Simulation summary

Within HSE, the F-Sc pair (F_O–Sc_Mg) in periclase (magnesium oxide) (charge +1, spin 1/2, about C2v symmetry, nucleus: Mg with 6 O at 2.10 to 2.13 Å, 2.97 Å from the atom with the most spin, mean of 2 alike) is found to have a ²⁵Mg NQCC of 1.18 MHz, a nuclear quadrupole coupling asymmetry η of 0.34, a spin-up minus spin-down electron count in the atom's Voronoi cell of 0.009 electrons and a d contribution to the site's PAW-sphere spin magnetisation of 0.001 electrons.